Computed values

PBEsol gives a (11-20)-oriented AlCo3 surface (P-6m2) (7.7 Å thick film) a mean nearest-neighbour (NN) spacing of 2.364 Å, a z_max − z_min of the slab's atomic positions of 6.969 Å and a shortest nearest-neighbor distance of 2.305 Å.
HSE06+D3 predicts that a sheet of ScSCl (Pmmn) (1 layer) has a mean nearest-neighbour (NN) spacing of 2.523 Å, a height difference Δz between the highest and lowest atoms of 5.529 Å, a lattice parameter a of 3.675 Å and a unit-cell edge length b of 5.080 Å.